r²SCAN-D4//PBE0-D3(BJ) predicts that the gas-phase reaction WCp2H2 + H2O → WCp2H(OH) + H2 (remark: not checked against measurements; the barrier from the reactants' complex may be much higher) has an activation enthalpy at 298 K (one step, from separated reactants) of 183.3 kJ/mol.